First-principles data

We ran r2SCANh on LiLuO2 [I41/amd] (-0.75% biaxial strain in the (110) plane) and found that its computed band gap is 5.60 eV. When Sn3GaIn2Ag2 [No. 21] (+2% (100) biaxial strain) is calculated with DFT-r2SCAN (remark: doubtful), the density of states within about 0.2 eV of the Fermi level is 0.324 states/eV per atom. We ran rev-vdW-DF2 on AlB3N4 [Cm] and found that its volume is 8.5 Å³ per atom. When Nb4S6TeSe [No. 6] is calculated with r2SCAN+rVV10, the density of states within about 0.4 eV of the Fermi level is 0.644 states/eV per atom. When Bi2Zn [No. 164] (shear strain of +1.8% between the [1-100] and [0001] directions) is calculated with DFT-r2SCAN, the computed band gap is 0.00 eV. When In2Ru2LaB [No. 123] is calculated with DFT-PBEsol, the volume is 18.3 Å³ per atom. We ran PET-MAD-S 1.6 (machine-learned potential) on Pb2KRbSb2 [No. 156] and found that its shear modulus (Hill average) is 12.52 GPa, its Young's modulus (Hill average) is 31.14 GPa, its elastic constant C11 is 36.45 GPa, its elastic constant C12 is 12.56 GPa, its elastic constant C13 is 13.38 GPa and its elastic constant C33 is 31.10 GPa. We ran mBEEF on Pd4Pt2Cu2Mn [No. 44] and found that its net magnetic moment is 0.51 μB per atom. We ran TM on Sc2OS2 [P4/nmm] (+1.2% biaxial strain in the (001) plane) and found that its volume is 17.4 Å³ per atom. We ran DFT-HSE06 on InCo2MnN [No. 123] (-1.6% uniaxial strain parallel to [001]) and found that its net magnetic moment is 1.16 μB per atom. When ZnGeSe [P3m1] is calculated with DFT (LDA), the volume is 19.1 Å³ per atom. We ran DFT-PBEsol on Mn3TaZr2 [No. 123] (lattice parameters set to Ti2TaMn3 values) and found that its computed band gap is 0.00 eV. When rhombohedral FeBiO3 [No. 161] (shear strain of +5.4% between the [0001] and [11-20] directions) is calculated with DFT-HSE06, the computed band gap is 3.51 eV. We ran DFT-PBEsol on V3Co2 [C2/c] and found that its volume is 11.7 Å³ per atom. We ran MACE-MPA-0 (machine-learned potential) on Al8C2S7O [No. 8] (biaxially strained by +1.5% in the (010) plane, cell otherwise fixed) and found that its energy relative to the unstrained cell is 3.627 meV/atom and its mean in-plane stress, positive in tension is 1.976 GPa. When TiNb5C3N3 [No. 156] is calculated with PET-OMat-S (machine-learned potential), the shear modulus (Hill average) is 134.9 GPa, the Young's modulus (Hill average) is 347.2 GPa, the elastic constant C11 is 470.4 GPa, the elastic constant C12 is 161.7 GPa, the elastic constant C13 is 136.3 GPa and the elastic constant C33 is 646.3 GPa. We ran DFT-r2SCAN on Ga3In4P3As4 [No. 160] and found that its computed band gap is 0.32 eV. We ran DFT-HSE06 on LaPtPdIn [P63mc] and found that its density of states within about 0.2 eV of the Fermi level is 0.380 states/eV per atom. When Ti4N5 [No. 87] is calculated with LAK, the reflectance at 589 nm is 37.53 %, the refractive index at 589 nm is 3.731, the extinction coefficient at 589 nm is 1.229, the refractive index at 193 nm is 2.204 and the extinction coefficient at 193 nm is 1.891. We ran DFT-r2SCAN on Ga3InP2Sb2 [No. 9] and found that its formation energy is -0.26 eV per atom. When Co6PdPt5 [No. 71] (biaxially strained by +2.4% in the (001) plane, cell otherwise fixed) is calculated with EAM (force field), the mean in-plane stress, positive in tension is 10.89 GPa. When Al3GaBN5 [No. 8] is calculated with WC, the computed band gap is 2.98 eV. We ran PET-OMat-S (machine-learned potential) on Cd3MgO4 [No. 47] (+1.5% (001) biaxial strain) and found that its volume is 13.0 Å³ per atom. When Ni2PtPd5Co4 [No. 1] (P1 ordering, 35% unlike pairs) is calculated with DFT-HSE06, the computed band gap is 0.00 eV. We ran optB88-vdW on NiTi4InSe8 [No. 216] (lattice parameters set to InCr4NiSe8 values) and found that its density of states within about 0.4 eV of the Fermi level is 0.619 states/eV per atom, its spin polarisation near the Fermi level is 26.02 % and its largest spin moment on one atom is 0.385 μB. When C4H12Br4FeP [No. 216] (-1% (001) biaxial strain) is calculated with rVV10, the volume is 14.6 Å³ per atom. When CaLi2GeSe4 [No. 121] is calculated with DFT-PBEsol, the formation energy is -1.07 eV per atom. We ran DFT-PBEsol on PdAg8 [No. 164] and found that its volume is 16.4 Å³ per atom. When gupeiite (Fe3Si) (-3% uniaxial strain parallel to [111]) is calculated with SevenNet-0 (machine-learned potential), the energy relative to the unstrained cell is 9.256 meV/atom and the uniaxial stress, positive in tension is -9.472 GPa. When MgO is calculated with PET-OMat-S (machine-learned potential), the longitudinal speed of sound in a polycrystal is 9.420 km/s, the transverse speed of sound in a polycrystal is 5.795 km/s and the elastic Debye temperature is 894.4 K. Experiment gives MgO (Fm-3m) a longitudinal speed of sound of 9.709 km/s (rock salt, 293 K, Hill average of single-crystal constants, resonance), a transverse speed of sound of 6.041 km/s (periclase, single crystal, 298 K, isotropic average from single-crystal data) and a Debye temperature of 950 K (cubic, single crystal). We ran OFR2 on Fe2Ca3O5Br2 [No. 139] and found that its density of states within about 0.4 eV of the Fermi level is 0.313 states/eV per atom, its spin polarisation near the Fermi level is -27.11 % and its largest spin moment on one atom is 3.333 μB. We ran DFT (LDA) on VZrHf2N4 [No. 47] (under 12 GPa) and found that its density of states within about 0.2 eV of the Fermi level is 0.490 states/eV per atom, its largest spin moment on one atom is 0.000 μB and its spin polarisation near the Fermi level is 16.87 %.